RPBE//rev-vdW-DF2 gives Al(CH₃)* on Mo(110) (simulation cell of 1.12 nm² in the surface plane) (remark: not checked against measurements) a ΔEf per adsorbate at 0.9 nm^-2 vs. Al(s), CH₄(g), H₂(g), mean of -0.35 eV, a ΔEf per adsorbate at 3.6 nm^-2 vs. Al(s), CH₄(g), H₂(g), mean of -0.48 eV, a ΔEf per adsorbate at 7.1 nm^-2 vs. Al(s), CH₄(g), H₂(g), mean of -0.40 eV, a ΔEf per adsorbate at 8.9 nm^-2 vs. Al(s), CH₄(g), H₂(g), mean of -0.28 eV, a ΔEf per adsorbate at 9.8 nm^-2 vs. Al(s), CH₄(g), H₂(g), mean of -0.09 eV and a ΔEf per adsorbate at 10.7 nm^-2 vs. Al(s), CH₄(g), H₂(g), mean of 0.05 eV.

r²SCAN+rVV10//rev-vdW-DF2 predicts that an adlayer of Al(CH3) on Ni(111) (0.85 nm² cell) (remark: not checked against measurements; the surface itself rearranges; at best metastable in rev-vdW-DF2) has a ΔEf per adsorbate at 13.0 nm^-2 vs. Al(s), CH₄(g), H₂(g), mean of 0.16 eV.